First-principles data

organosilicate glass (SiCOH) with two methyl groups to three Si (modelled as Si27C18O45H54), reaction Si-CH3 + H2O → Si-OH + CH4 of one molecule with one Si-CH3 bond, at one 1.84 Å bond picked for a low product, with the attacked Si bonded to 3 O and 1 C, and the leaving C to 3 H and 1 Si at angles of 107°, 112° and 113° to the bond, with the molecule beside it, before it reacts / r2SCAN+rVV10 (remark: the glass is a bond-switching model) / distance from the attacked Si to the leaving C: 1.84 Å / distance from the attacked Si to the molecule's O: 3.54 Å / distance from the molecule's O to the transferred H: 0.97 Å / distance from the leaving C to the transferred H: 3.06 Å